monoclinic Si3C2Ge in No. 8 / SevenNet-l3i5 (machine-learned potential) / formation energy 0.1 eV/atom
Ba2CuO2ClBr in I4mm / DFT (PBEsol) / formation energy -2.1 eV/atom
trigonal SnMo2Se2Te4 in No. 156 / DFT (LDA) (remark: doubtful: it includes the strain energy of another functional's geometry) / formation energy -0.1 eV/atom
orthorhombic Pt2RhCoAl4 in No. 65 / BLYP (remark: doubtful: it includes the strain energy of another functional's geometry) / formation energy -0.8 eV/atom
cubic HfTiBr6 in No. 225 / DFT (r2SCAN) (remark: not the ground state) / formation energy -1.5 eV/atom
trigonal NbV2Se4Te2 in No. 156, spins ferromagnetic / r2SCAN+D3(BJ) (remark: doubtful: it includes the strain energy of another functional's geometry) / formation energy -0.7 eV/atom
trigonal WTa2S2Se2Te2 in No. 156 / rVV10 / formation energy -0.5 eV/atom
orthorhombic V5InC2 in No. 71 / BEEF-vdW (remark: doubtful: it includes the strain energy of another functional's geometry) / formation energy -0.3 eV/atom